Task: estimate the r²SCAN result for SrAlRuO5 (C2/c).
Answer: reflectance at 58.4 nm by TDDFT 5.9 %, reflectance at 30.4 nm by TDDFT 1.24 %, depth of absorption at 58.4 nm by TDDFT 9.3 nm and depth of absorption at 30.4 nm by TDDFT 18.1 nm

Task: estimate the LDA result for AlSiP3 (Pnma).
Answer: reflectance at 58.4 nm by TDDFT 10.7 %, reflectance at 30.4 nm by TDDFT 0.25 %, depth of absorption at 58.4 nm by TDDFT 40.6 nm and depth of absorption at 30.4 nm by TDDFT 259.7 nm

Q: What does r²SCAN give for Al2Si2O7 (No. 12)?
A: The reflectance at 58.4 nm by TDDFT is 19.5 %, the reflectance at 30.4 nm by TDDFT is 1.1 %, the depth of absorption at 58.4 nm by TDDFT is 5.9 nm and the depth of absorption at 30.4 nm by TDDFT is 19.7 nm.

Q: What does r²SCAN give for MnFeGa (No. 194)?
A: The reflectance at 58.4 nm by TDDFT is 8.5 %, the reflectance at 30.4 nm by TDDFT is 0.35 %, the depth of absorption at 58.4 nm by TDDFT is 13.7 nm and the depth of absorption at 30.4 nm by TDDFT is 24.9 nm.

Q: What does LDA give for GeSi7 (P-43m)?
A: The reflectance at 58.4 nm by TDDFT is 4.8 %, the reflectance at 30.4 nm by TDDFT is 0.16 %, the depth of absorption at 58.4 nm by TDDFT is 106.9 nm and the depth of absorption at 30.4 nm by TDDFT is 147.7 nm.

Q: What does r²SCAN give for ε-FeSi?
A: The reflectance at 58.4 nm by TDDFT is 39.2 %, the reflectance at 30.4 nm by TDDFT is 0.69 %, the depth of absorption at 58.4 nm by TDDFT is 7.8 nm and the depth of absorption at 30.4 nm by TDDFT is 30.0 nm.

Task: estimate the LDA result for rock-salt BaS (No. 225).
Answer: reflectance at 58.4 nm by TDDFT 11.6 %, reflectance at 30.4 nm by TDDFT 0.42 %, depth of absorption at 58.4 nm by TDDFT 7.3 nm and depth of absorption at 30.4 nm by TDDFT 99.1 nm